Calculated properties

1. hydroxylated α-Al2O3(0001) slab carrying 15.3 bridging OH groups per square nanometer of surface, C atom (in CH2Al; bonded to 2 H and Al) of the adsorbed product of the step O-AlMe2* → O-Al(CH2)* + CH4 (earlier: AlMe3 monomer binds at O-H and loses Me as CH4), coverage = 0.73/nm2: r2SCAN+rVV10 (remark: the product may have lower forms) C-H bond length (min) 1.09 Å, d_max(C–H) 1.10 Å, C–Al bond length 1.85 Å, height h above the top non-H atom of the adsorbate-free slab 2.7 Å